{"compound": "Na₃LaSc₂Se₆", "space_group": "C2/m", "method": "r2SCAN+rVV10", "lanthanum 5d occupation number per atom": 1.8, "lanthanum 4f occupation number per atom": 0.2, "VBM-referenced center of mass of the occupied La 4f partial DOS [eV]": -1.07, "scandium 3d occupation number per atom": 1.6, "selenium 4p occupation number per atom": 4.9, "VBM-referenced center of mass of the occupied Se 4p partial DOS [eV]": -1.72}
{"compound": "Fr₂YbInI₆", "space_group": "Fm3̄m", "method": "r2SCAN+rVV10", "heat of formation [eV/atom]": -1.39}
{"compound": "Sc₆GeS₄", "space_group": "Cmcm", "method": "r²SCAN", "ε1 at 633 nm": -4.7, "imaginary part of the dielectric function at 633 nm": 7.7}
{"compound": "LaCo₃Ga₂", "space_group": "P6/mmm", "method": "r²SCAN", "Co quadrupolar coupling constant CQ (absolute value) [MHz]": 49.1, "highest ν_NQR(Co) [MHz]": 9.50, "electric field gradient Vzz at Ga [×10²¹ V/m²]": -5.56, "η of the EFG at Ga": 0.00, "Ga quadrupolar coupling constant CQ (absolute value) [MHz]": 23.0, "highest ν_NQR(Ga) [MHz]": 11.5}
{"compound": "agricolaite (K₄UO₂(CO₃)₃)", "method": "r²SCAN", "potassium 3p occupation number per atom": 6.0, "VBM-referenced center of mass of the occupied K 3p partial DOS [eV]": -11.17, "uranium 6d occupation number per atom": 1.7, "VBM-referenced center of mass of the occupied U 6d partial DOS [eV]": -3.51, "uranium 5f occupation number per atom": 2.5, "VBM-referenced center of mass of the occupied U 5f partial DOS [eV]": -1.68}
{"compound": "SrYAuSi₃", "space_group": "Fmmm", "method": "r²SCAN", "Bader volume averaged over Sr sites [Å^3]": 17.7, "Bader volume averaged over Y sites [Å^3]": 16.9, "Bader volume averaged over Au sites [Å^3]": 28.6, "Bader volume averaged over Si sites [Å^3]": 21.8}
{"compound": "Sc₄MgSb₅", "space_group": "Immm", "method": "r2SCAN+rVV10", "small-sphere absorption in water over the 400–700 nm range [μm²/μm³]": 13, "small-sphere absorption in water over the 700–1350 nm range [μm²/μm³]": 5.4}
{"compound": "CoV₂F₉", "space_group": "C2", "method": "r2SCAN+U", "nearest-neighbour V–F distance [Å]": 1.82, "nearest-neighbour Co–F distance [Å]": 1.99}